Computed values

## Mg3CdTe4 [P-43m, #215], Mg-site Fe, chemically ordered alloy
DD-RSH-CAM results
remark: this method missed its lab check
highest stable charge: 1 e
lowest stable charge: 0.00 e

## zinc-blende ZnS [F-43m, #216], interstitial Au
DD-RSH-CAM results
remark: a lower state may be missing; this method missed its lab check
highest stable charge: 1 e
lowest stable charge: -1 e

## InAlP2 [P-4m2, #115], Al-site Ca
DD-RSH-CAM results
remark: a further charge may be stable; this method missed its lab check
highest stable charge: 0.00 e
lowest stable charge: -1 e

## MgZn3Se4 [P-43m], interstitial Cr, an ordered alloy
DD-RSH-CAM results
remark: a lower state may be missing; a further charge may be stable; this method missed its lab check
highest stable charge: 2 e
lowest stable charge: 0.00 e

## rhombohedral BaTiO3, interstitial Cr
HSE06 hybrid DFT results
remark: a lower state may be missing; a charge may not be stable; the carriers may be the host's own; a further charge may be stable; this method missed its lab check
highest stable charge: 6 e

## Zn4SeS3 [P-43m, #215], Se-site Te, chemically ordered alloy
DD-RSH-CAM results
remark: a charge may not be stable; a further charge may be stable
highest stable charge: 2 e
lowest stable charge: 0.00 e

## Al8SbAs7 [F-43m], Ag on Al's site, an ordered alloy, on the 16e site with 4 As neighbours at a mean 2.48 Å
r2SCAN with HSE06 band edges results
remark: a further charge may be stable
highest stable charge: 0.00 e
lowest stable charge: -2 e

## In3AlAs4 [P-43m, #215], Al-site Ca, chemically ordered alloy
r2SCAN+rVV10 with HSE06 band edges results
remark: a further charge may be stable; this method missed its lab check
highest stable charge: 0.00 e
lowest stable charge: -1 e